First-principles data

crystal, symmetry, system, method, remark, ¹³⁹La isotropic hyperfine coupling constant [MHz], b(¹³⁹La) (A∥ = a_iso + 2b) [MHz]
hexagonal La2O3, P-3m1, "Y on La's site next to Y on La's site, charge +1, spin 1/2, about Cs symmetry, nucleus: La with 7 O at 2.31 to 3.07 Å, 3.07 Å from the atom with the most spin, mean of 2 alike", r2SCAN on HSE06 geometries, the isotropic part lacks core polarization, -3.85, 4.00